Experiment gives RhPb (P6/mmm) a = 5.678, c = 4.428 Å (CoSn type, X-ray diffraction). With revPBE+D3, we obtain for RhPb (space group P6/mmm) a lattice parameter a of 5.668 Å and a c of 4.442 Å. Calculations on LaTi<sub>2</sub>Al<sub>20</sub> (space group Fd-3m, No. 227) with LDA yield a magnetization M of 0.00 Bohr magnetons per atom.